HSE06 on r2SCAN geometries run on CdTe in #216, interstitial Cu atom at the Te-core interstitial Frank partial, partial with b = 1/3⟨111⟩ bounding a (111) stacking fault, ξ ∥ ⟨110⟩, lowest-energy core of those found, 1 defect per 18.5 Å of line length (remark: the same calculation in r2SCAN missed its lab check in Si; the clean core has a lower form, which was corrected for; the core shifts or is rebuilt, so it depends on the defects' spacing; includes the potential of a charged line, which depends on the cell) finished: binding energy to the dislocation (positive = attractive) at a Fermi level 0.33 eV above the VBM = 1.08 eV, binding energy to the dislocation (positive = attractive) at a Fermi level 1.44 eV above the VBM = 1.92 eV
r2SCAN ΔSCF on HSE06 geometries run on atomistic model 2 of the all-amorphous SiO2-on-InGaZnO4 stack, In atom (bonded to 1 H at 1.91 Å and 5 O at 2.08 to 2.37 Å; bonded to the added H; 2.6 Å into the amorphous InGaZnO4 from the interface) at an O vacancy with added H (charge +1; 1.0 Å into the amorphous InGaZnO4 from the interface) in a stack (remark: atoms' shifts narrowly missed their lab check; one small model of the interface; includes a wider rearrangement of the stack) finished: In 3d core-level shift relative to the same atom in the defect-free structure = 0.42 eV
HISS run on hexagonal La2O3, Sb substituting for La (Sb_La), M_tot = 1 μ_B at q = -1, M_tot = 0 μ_B at q = -2, metastable state at q = -2 (remark: one charge is never the lowest (negative U); such values missed their lab check) finished: Franck–Condon shift dFC in charge state -1, from the geometry of charge state -2 = 1.24 eV, dimensionless Huang–Rhys coupling constant S for the defect relaxing in charge state -1 from its charge -2 geometry = 45, ħΩ (charge -1, -1/-2 configuration coordinate) = 23 meV, Franck–Condon shift dFC in charge state -2, from the geometry of charge state -1 = 1.39 eV, dimensionless Huang–Rhys coupling constant S for the defect relaxing in charge state -2 from its charge -1 geometry = 47, ħΩ (charge -2, -1/-2 configuration coordinate) = 26 meV
HSE06 ΔSCF on r2SCAN+rVV10 geometries run on p(2×2) asymmetric-dimer reconstruction of clean Si(100), C atom (bonded to 3 H and C; one of 4 alike) of intact adsorbed Zr(NEtMe)4, coverage 0.42 × 10¹⁴ cm⁻² (remark: not checked against measurements; partly dissociated, with a bond stretched by over 18%) finished: C 1s binding energy shift vs. C bonded to 3 H and C in gas-phase TEMAZ = 0.15 eV
r2SCAN molecular dynamics run on bare TiN(100), one impact of a neutral 35 eV Ar atom, incident along the normal, on a line that passes 1.08 Å from N at the top and 1.12 Å from Ti 0.2 Å below the top, slab at 0 K, depths below the host's highest atom, negative above it (remark: one trajectory, not a mean) finished: Ek(projectile) at t = 1 fs = 35.03 eV, Ek(projectile) at t = 6 fs = 35.01 eV, Ek(projectile) at t = 11 fs = 34.80 eV, Ek(projectile) at t = 16 fs = 33.22 eV, Ek(projectile) at t = 21.4 fs = 25.59 eV, Ek(projectile) at t = 26.6 fs = 11.77 eV
ωB97M-V/SMD//B3LYP-D4 run on first transition state in the aqueous cleavage of the Hf-O bond of Hf(OH)3-OTi(OH)3 (a cluster model of doped or mixed HfO2) by F⁻, 3 further explicit waters, etchant at 1 mol/L, a path on which the metal first binds the new group; at this point: Hf-F forms finished: Wiberg bond index of the forming Hf–F bond = 0.12
rev-vdW-DF2 on r2SCAN+rVV10 geometries run on borophosphosilicate glass with three B and two P to 14 Si (modelled as Si28B6P4O75), reaction P=O + H2 → P(H)-OH of one molecule with one P=O bond, at one 1.46 Å bond picked as typical, with the attacked P bonded to 4 O, and the double bond's O to 1 P (remark: the same calculation in r2SCAN+rVV10 missed its lab check on reaction energies; the glass is a bond-switching model) finished: reaction energy ΔE referenced to the isolated molecule and the bare glass, negative if favorable = 0.63 eV
r2SCAN run on amorphous GaZnO_x (Ga/Zn = 2/1), Ga atom (bonded to 4 O and 1 H; to 4 O without the defect; 1.94 Å from the defect) at an O vacancy with two H 3.4 and 5.8 Å away (charge +2; as one H on metal and a hydroxyl; the missing O was bonded to 2 Ga and 1 Zn; the metals nearest to the vacant site are Ga at 1.7 Å, Ga at 2.0 Å, Zn at 2.2 Å, Ga at 3.3 Å and Zn at 3.4 Å) (remark: not checked against measurements; a learned potential made the glass; includes a lasting rearrangement of the glass; without the cell's charged background, about 0.2 eV higher per unit of positive charge; with the core hole its sign may differ) finished: initial-state Ga 1s core-level shift (CLS) from the mean Ga binding energy in the defect-free film = 1.00 eV, initial-state chemical shift of the Ga 1s XPS binding energy from the same atom's defect-free value = 0.73 eV
HSE06 on r2SCAN geometries run on Al-doped ZnSe (F-43m, 6.25% of Zn sites substituted, 1.4×10²¹ cm⁻³), neutral dopants in a periodic supercell, undoped r2SCAN lattice parameters, without SOC (remark: this method missed its lab check; the sampled k-points may miss some valleys) finished: absorption-edge blueshift for the pristine host with as many added electrons and a uniform compensating background = 1.495 eV, optical effective mass of the undoped host with the same number of electrons added in a jellium background = 0.388 m_0, unscreened plasma frequency of the undoped host with the same number of electrons in a jellium background = 2.21 eV
LC-ωPBE-D3(BJ)/SMD//B3LYP-D4 run on aqueous cleavage of the Si-O bond of Si(OH)3-OH by OH⁻ with N(CH3)4⁺, 3 extra explicit H2O, [preassociated etchant] = 1 M, associative mechanism (remark: this method missed its lab check) finished: Gibbs free energy of association of the separated reactants into the reactant complex at 25 °C = -12.8 kJ/mol, free energy of the Si–O bond-forming transition state TS1 relative to the isolated reactants at 25 °C = 38.6 kJ/mol, ΔG(INT) vs. separated reactants (adduct, 25 °C) = 9.8 kJ/mol, Gibbs free energy of TS2 (Si–O bond cleavage) relative to the separated reactants at 25 °C = 40.3 kJ/mol, ΔGPC relative to isolated reactants (T = 25 °C) = -14.8 kJ/mol
r2SCAN+rVV10 run on HBr on clean Re(0001), associative (non-dissociative) adsorption at 0.95 nm⁻² (remark: at best metastable, as a reacted form is lower in r2SCAN+rVV10) finished: Bader charge on the adsorbate (net, positive for electron loss) = 0.04 e, adsorption-induced work function change = -0.54 eV
r2SCAN run on Ru dopant at the fcc-Cu Σ17[001](410) STGB, solute on the Cu site 3.2 Å away from the interface plane, boundary area of 0.79 nm² per solute atom (remark: this method missed its lab check) finished: segregation energy relative to a substitutional site in bulk Cu (negative = favorable segregation) = 0.03 eV
LDA run on monolayer GaInS3 in the α-In2Se3 structure with atomic sequence S–Ga–S–In–S from bottom to top, polar form = fourfold metal below, reversed form = fourfold metal above, evaluated at the polar form's lattice (remark: not checked against measurements) finished: energy difference ΔE with respect to the polar phase = 441.70 meV per 5-atom cell, electrostatic potential step ΔV (upper minus lower vacuum) = 1.313 V
r2SCAN run on amorphous InZnO_x (In/Zn = 2/1), O atom (bonded to 4 In; 2.48 Å from the defect) at an O vacancy (charge 0; the missing O was bonded to 3 In and 1 Zn; nearest metals In at 1.6 Å, Zn at 1.8 Å, In at 2.0 Å, In at 2.9 Å and In at 3.7 Å) (remark: not checked against measurements; a learned potential made the glass; includes a lasting rearrangement of the glass; with the core hole its sign may differ) finished: initial-state O 1s core-level shift (CLS) from the mean O binding energy in the defect-free film = 0.66 eV, initial-state chemical shift of the O 1s XPS binding energy from the same atom's defect-free value = 0.40 eV
HISS run on an N vacancy with added H near the interface of SiO2 on the polar faces of GaN, 1.3 Å into the GaN from interface 1, the Ga face, (0001), of GaN against SiO2 (remark: one site in one model; the passivant doesn't stay bonded at the defect; includes a wider rearrangement of the stack; not checked against measurements) finished: energy released on binding a free H atom, with the defect in charge state -2 both before and after = 3.26 eV
rev-vdW-DF2 run on bare (-111)-oriented monoclinic ZrO2 surface, ordered monolayer of the carboxylic acid C13H23F3O2 (R-COOH → RCOO* + H*, R = 12,12,12-trifluorododecyl, H* on a surface anion), areal density 2.25 nm⁻², 1-molecule supercell finished: N_gauche in the tails = 0 per cell, average number of bonds anchoring the adsorbate to the surface = 2 per molecule, average O–Zr bond length (molecule–surface) = 2.23 angstrom